| Compound | Case | Functional | Remark | Result |
|---|---|---|---|---|
| 4H-silicon carbide | P–H defect pair ($\mathrm{P_{C}}$–$\mathrm{H_{i}}$), on the quasi-cubic site of C, net spin 0 μB at charge +2 and 1 μB at charge +1, in a metastable form at charge +1 | r²SCAN | one charge is never the lowest (negative U); it has rearranged away from the named sites; the pair isn't bound at some charges; this method missed its lab check | (2+/+) double donor level above the valence band 2.17 eV; (2+/+) double donor level below the conduction band 0.44 eV |
| interstitial Ir in amorphous Si$_{4}$O$_{5}$N$_{2}$ | charge 0, mean over cells | r²SCAN | a learned potential made the glass | Bader charge of Ir in the initial state of the migration -0.32 e; total magnetisation at the starting point of the migration path 1 μB; Ir nearest-neighbor distance before migration 1.94 Å; deformation energy of the glass, initial site of the hop 3.92 eV |